Computed values

formula	space group	system	method	remark	result
antipolar orthorhombic (Pbca) Hf0.5Zr0.5O2 with Sr on 3.12% of the cation sites and compensating vacancies on 1.56% of the O sites	-	clamped to the polar phase's (001) plane at +1% biaxial strain, in its own lowest orientation, one quasi-random Zr16Hf15SrO63 cell	r2SCAN+rVV10	-	effective coordination number of strontium 6.3; mean bond distance of Sr to its bonded neighbours 2.467 Å; effective coordination number of hafnium 6.7; mean bond distance of Hf to its bonded neighbours 2.132 Å; effective coordination number of zirconium 6.7; mean bond distance of Zr to its bonded neighbours 2.150 Å
Al₂Ti	No. 65	Cl at a vacancy of Ti near Ti on Al's site, replacing one 4j Al atom, with the a axis shorter than b	GGA-PBEsol	not checked against measurements	formation energy relative to that of off-center Cl on Al's site, at the 4j Al site -0.09 eV
α-cristobalite SiO₂(101) surface with 4.9 single silanol groups/nm²	-	reaction Zn-O-H* + SiH3(NiPr2) → Zn-O-SiH3* + HNiPr2 (next cycle's ligand exchange; following O-H* + ZnMe2 → O-ZnMe* + CH4 and then O-ZnMe* + H2O → O-Zn(OH)* + CH4; the grafted Zn is bonded to one O and one OH of the surface), A_cell = 1.63 nm²	transition-state theory on rev-vdW-DF2//r2SCAN+rVV10	r2SCAN+rVV10 missed its lab check on barriers; a barrierless path may exist; a lower path may exist; the reference surface relaxed to a lower form	log10(kf/s⁻¹) at 100 °C starting from the adsorbed pre-reaction complex 5.7; log10(kf/s⁻¹) at 200 °C starting from the adsorbed pre-reaction complex 7.1; log10(kf/s⁻¹) at 300 °C starting from the adsorbed pre-reaction complex 8.0; log10(kf/s⁻¹) at 400 °C starting from the adsorbed pre-reaction complex 8.7
amorphous In2O3	-	In atom (bonded to 6 O at 2.12 to 2.31 Å), defect-free, quenched sample 7	r2SCAN meta-GGA	such values missed their lab check, which had only other elements; a learned potential made the glass	C_Q (e²qQ/h) of ¹¹⁵In 124 MHz; asymmetry ηQ of the quadrupole coupling tensor 0.69